Crystal; Symmetry; System; Method; Remark; Result
Cu15In4; P4/mmm; -; DFT-PBEsol; -; average DOS within approximately ±0.4 eV of the Fermi level 0.312 states/eV per atom
La6RhCo; R-3; (10-10) surface, 9.7 Å film; DFT (r2SCAN); -; average DOS within approximately ±0.2 eV of the Fermi level 1.169 states/eV per atom
K2SnI6; P21/c; -; DFT (r2SCAN); -; mean separation ⟨d⟩ between potassium and its 8 closest neighbors 3.718 Å
Ag2NiCr2Se6; C2/m; neutral Ni-on-Cr antisite defect (Ni_Cr), 33-atom supercell, referenced to the pure elements; r²SCAN+rVV10; doubtful: it includes the strain energy of another functional's geometry; formation energy E_f 1.35 eV
Tl4ZrTe4; C2/m; (110) surface, 16.2 Å film; DFT-PBEsol; -; calculated E_gap 0.63 eV
Fr2PdH6; Fm-3m; neutral vacancy on the H sublattice (V_H), 36-atom host supercell; HISS; -; "calculated largest eigenvalue gap in the neighborhood of the Fermi level 2.179 eV; calculated energy separation between the highest filled and lowest empty states 2.179 eV; total magnetic moment per cell 1 Bohr magnetons"
Cd2MgO3; Cmc21; -; DFT (LDA); doubtful: it includes the strain energy of another functional's geometry; E_form -1.75 eV atom⁻¹
SnFBr; P21/m; 2D form, layer count 2; HSEsol; -; conduction band minimum below the vacuum level 1.90 eV